When wurtzite AlN with 25% Nd on the cation sublattice (fully relaxed Al$_{36}$Nd$_{12}$N$_{48}$ supercell, one special quasi-random structure) is calculated with HSE06, the low-frequency dielectric constant for E ⊥ c, clamped cell is 11.16 and the c-axis static dielectric constant, strain-clamped is 13.37. When the gas-phase reaction GeMe3F → GeMe2F + Me is calculated with a collision-limit estimate on ωB97M-V//PBE0-D3(BJ) (remark: not checked against measurements), the log10(k∞,max/s⁻¹) at 200 °C is -18.6, the log10(k∞,max/s⁻¹) at 300 °C is -12.1 and the log10(k∞,max/s⁻¹) at 400 °C is -7.5. We ran r2SCAN with spin–orbit coupling on CsCl-type TlY (space group Pm$\bar{3}$m) (r²SCAN geometry) and found that its average carrier speed at the Fermi level is 6.66 ×10⁵ m/s. When Al(C$_2$H$_5$)Cl on the Al/Sc-terminated (111) surface of Al$_3$Sc is calculated with rev-vdW-DF2 (remark: this method missed its lab check), the formation energy relative to Al(s), CH$_4$(g), HCl(g) and H$_2$(g) is -1.00 eV. We ran r2SCAN on HSE06 geometries on Ru on Hf's site in monoclinic HfO2 (space group P21/c) (charge +2, spin 1, about C1 symmetry, nucleus: O with 1 Ru at 2.03 Å and 3 Hf at 2.22 to 2.35 Å, 2.03 Å from the atom with the most spin) (remark: in a test radical the isotropic part was over 25% off the all-electron value) and found that its isotropic ¹⁷O HFCC is -8.04 MHz and its anisotropic ¹⁷O hyperfine coupling constant b (A∥ = a + 2b) is 5.12 MHz. We ran HSE06-D3(BJ)//r2SCAN+rVV10 on the reaction PH2(tBu) → PH2* + tBu* (PH2(tBu) = (tert-butyl)phosphine) on clean Si(100)-p(2×2) with buckled dimers (supercell area of 1.18 nm²) (remark: not checked against measurements) and found that its reaction energy with the products still adsorbed, referenced to the separated reactants is -3.07 eV. When the reaction Ti(NMe2)4 → C8H23N4Ti* + H* (by C-H scission; Ti(NMe2)4 = tetrakis(dimethylamido)titanium) at a full inhibitor layer of acetylacetone (enol) (bound by Hacac → C5H7O2* + ½ H2; 2.5 per nm²), less one molecule per cell, on clean Ru(0001) (1.57 nm² surface unit cell, gas-phase pressure of 10 Pa) is calculated with transition-state theory on optB88-vdW//r2SCAN+rVV10 (remark: not checked against measurements; assumes that the H is carried off; with estimated vibrations), the log10(net TOF / s⁻¹) at 150 °C, without competing reactions is 0.5, the log10(net TOF / s⁻¹) at 250 °C, without competing reactions is -0.9 and the log10(net TOF / s⁻¹) at 350 °C, without competing reactions is -1.8. We ran r2SCAN molecular dynamics on the recoil ejection of TiO from the surface of initially bare TiN(100), then modified (N replaced by 2 O: 1.4 per nm²) (kick along the outward normal to the group TiO as a whole, which has 4 Ti-N and 1 Ti-O bonds to the surface and whose Ti lies 1.65 Å below the highest atom, 0.71 nm² cell at 0 K) (remark: not checked against measurements) and found that its estimated outward kinetic energy E$_k$ retained by TiO after ejection by a recoil of 7.51 eV is 0.03 eV, its estimated outward kinetic energy E$_k$ retained by TiO after ejection by a recoil of 7.923 eV is 0.39 eV and its estimated outward kinetic energy E$_k$ retained by TiO after ejection by a recoil of 10.59 eV is 3.02 eV. When a threefold-coordinated C atom with one dangling bond and three Si neighbours, near the interface between SiO$_2$ and the polar (0001) and (000-1) faces of 4H-SiC (model no. 3) (d = 0.9 Å into 4H-SiC, interface 2: SiO$_2$/C-face 4H-SiC(000$\bar{1}$)) is calculated with TASK (remark: one site in one model; one charge is only metastable; the same calculation in HSE06 failed its lab check), the position of the +1/0 charge transition level relative to the valence-band maximum of 4H-SiC is -0.36 eV. When the reaction SiH3CH3* → CH3* + SiH3* on Ni-terminated δ-Ni2Si(100) (axes b < a < c) is calculated with optB88-vdW//rev-vdW-DF2 (remark: not checked against measurements), the energy of reaction with all species adsorbed separately is 0.10 eV. We ran rev-vdW-DF2 on [AlBr(N(CH$_3$)$_2$)2] adsorbed on Al$_3$Ti(110) terminated by a layer of Al atoms and found that its nearest-neighbor distance from adsorbate Al to surface Al is 2.83 angstrom, its nearest-neighbour Al_ads–Ti_surf distance is 2.84 angstrom, its nearest-neighbour N_ads–Al_surf distance is 2.02 angstrom, its intramolecular Al–Br bond length of the adsorbed species is 2.39 angstrom, its intramolecular Al–N bond length of the adsorbed species is 2.03 angstrom and its intramolecular C–N bond length of the adsorbed species is 1.48 angstrom. When the 180° domain wall on (110) in polar orthorhombic (Pca21) ZrO2 (with the tetragonal pattern kept and the polar layers in register) is calculated with HSE06 on r2SCAN+rVV10 geometries (remark: not checked against measurements), the calculated band gap E$_g$ (of a single domain, on the supercell's k-mesh) is 5.6 eV, the calculated band gap E$_g$ (with the walls, on the supercell's k-mesh) is 5.6 eV, the VBM shift relative to a single domain is 0.01 eV and the conduction band edge energy referenced to the single-domain conduction band edge is 0.03 eV. When a free-standing ($\bar{1}$01) slab of monoclinic (P21/c) Hf$_{0.5}$Zr$_{0.5}$O$_2$ with 5 cation layers (alternating Hf and Zr planes, bare surfaces) is calculated with LDA on r2SCAN+rVV10 geometries (remark: not checked against measurements), the surface formation energy (mean of both faces) is 1.6 J m⁻², the ΔE vs. bulk monoclinic (P21/c) is 720.3 meV per cation and the absolute vacuum-level difference between the two surfaces is 0.03 eV. We ran LAK on r2SCAN geometries on an In atom (bonded to 6 O; 3.41 Å from the defect) at interstitial H (charge -1; as H on metal; nearest metals Zn at 1.7 Å, In at 2.3 Å, In at 2.4 Å, In at 2.5 Å and In at 3.0 Å) in amorphous In-Ga-Zn oxide (In:Ga:Zn = 4:1:1) (remark: such values missed their lab check, which had only other elements; a learned potential made the glass; usually not the lowest form at this charge; includes a lasting rearrangement of the glass) and found that its ¹¹⁵In NQCC (C_Q) is 219 MHz. When fluorine interstitial (F_i) in amorphous In-Zn oxide with In:Zn = 1:5 (site of a threefold-coordinated fluoride anion at charge -1, F bound to Zn at 2.10 Å and In at 2.21 and 2.28 Å, E$_F$ at the bottom of the conduction band, with respect to ½F$_2$) is calculated with r2SCAN (remark: a learned potential made the glass; not checked against measurements; one site in one model), the formation energy of the defect in the -1 charge state is -3.25 eV. We ran PBEsol ΔSCF on HSE06 geometries on an O atom (bonded to 2 Si at 1.64 to 1.70 Å with an angle of 128°; 3.2 Å from the defect's centre; 1.4 Å into the amorphous SiO2 from the Si/SiO2 interface at the channel's upper face) at a Si dangling bond (backed by three Si) (charge -1; 0.4 Å into the Si from the Si/SiO2 interface at the channel's upper face) in a stack of La-doped HfO2/SiO2 on Si(001) (remark: atoms' shifts narrowly missed their lab check; one small model of the interface) and found that its O 1s core-level shift relative to the same atom in the defect-free structure is -0.39 eV, its initial-state component of the O 1s CLS vs. the same atom in the defect-free cell is -0.37 eV and its final-state (screening) contribution to the O 1s binding energy shift relative to the same atom in the defect-free structure is -0.02 eV. When the gas-phase reaction Ge(OEt)4 → Ge(OH)(OEt)3 + C2H4 is calculated with PBE0-D3(BJ), the magnitude of the imaginary frequency at the transition state is 1802 cm⁻¹, the internuclear distance of the partially broken C-H bond in the activated complex is 1.328 angstrom, the internuclear distance of the partially broken O-C bond in the activated complex is 1.995 angstrom and the length of the incipient O-H bond at the first-order saddle point is 1.343 angstrom. When the reaction [C6H13S]* + Mo(CO)6 → [C6H13S]Mo(CO)5* + CO at a full inhibitor layer of hexanethiol (bound by HexSH + OH* → C6H13S* + H2O; 4.5 per nm²), less one molecule per cell, on amorphous Al$_2$O$_3$ surface bearing 7.2 OH groups per nm² (1.11 nm² surface unit cell, gas-phase pressure of 10 Pa) is calculated with transition-state theory on ωB97M-V//r2SCAN+rVV10 (remark: not checked against measurements; one patch of a glass that a learned potential made; the slab has a lower form; with estimated vibrations), the log10(net TOF / s⁻¹) at 150 °C, without competing reactions is -21.3, the log10(net TOF / s⁻¹) at 250 °C, without competing reactions is -17.3 and the log10(net TOF / s⁻¹) at 350 °C, without competing reactions is -14.6. When bis(cyclopentadienyl)ruthenium adsorbed on β-Si$_3$N$_4$(0001) with mixed OH/NH termination (6.0 and 6.0 groups per nm², respectively) (1.50 nm² surface unit cell, gas-phase pressure of 10 Pa) is calculated with transition-state theory on ωB97M-V//r2SCAN+rVV10 (remark: not checked against measurements; the slab has a lower form), the log10(equilibrium coverage) of the molecularly adsorbed species at 250 °C, as a fraction of sites and with reactions neglected is -6.4. We ran binary-encounter-Bethe (BEB) theory on Hartree-Fock orbitals with an ωB97M-V threshold on gaseous PtH2 (name: platinum dihydride) (remark: not checked against measurements; Hartree-Fock's electronic state may differ from DFT's) and found that its ionization rate constant K$_{iz}$ for Maxwellian electrons at T$_e$ = 2 eV is 2.8e-16 m³/s, its ionization rate constant K$_{iz}$ for Maxwellian electrons at T$_e$ = 3 eV is 2.1e-15 m³/s, its ionization rate constant K$_{iz}$ for Maxwellian electrons at T$_e$ = 5 eV is 1.2e-14 m³/s and its ionization rate constant K$_{iz}$ for Maxwellian electrons at T$_e$ = 10 eV is 5.8e-14 m³/s. When the Σ13 (510)[001] symmetric tilt grain boundary in CsCl-type RhAl is calculated with PBEsol + Landauer transport (remark: the same calculation in r2SCAN missed its lab check on pure metals' clean boundaries), the specific resistance is 2.79 fΩ m², the R̄ is 56.9 % and the area-normalized Landauer conductance is 0.2040 ×10¹⁵ S/m². We ran r2SCAN+rVV10 on Al-doped m-HfO$_2$ (P21/c, 12.5% cation substitution, charge-compensating vacancies at 3.12% of O sites, dopants sequentially filling neighboring cation planes normal to the polar-phase b axis) (supercell of Hf$_{28}$Al$_4$O$_{62}$, σ$_{ij}$ = 0 for all components) (remark: not checked against measurements) and found that its B$_H$ is 199 GPa and its polycrystalline shear modulus in the Hill approximation is 90 GPa. We ran rev-vdW-DF2 on the transition state for diffusion of H into the ferromagnetic Co(0001) surface (between the most stable absorbed states of H at depths ≤ 2.15 Å and 2.15–4.3 Å, at 2.1 atoms/nm²) and found that its z(H) − z(top atoms of clean surface) is -1.90 angstrom, its H–Co nearest-neighbour distance is 1.54 angstrom, its partial charge on H from Bader analysis is -0.22 e and its change in the slab's magnetic moment is -0.7 μB. When BNB/Mo(321) is calculated with rev-vdW-DF2, the Bader net charge Q$_{ads}$ is -1.56 e, the work function change upon adsorption at one adsorbate per 1.11 nm² is 0.10 eV and the top harmonic vibrational frequency of the adsorbed species is 1005 cm⁻¹.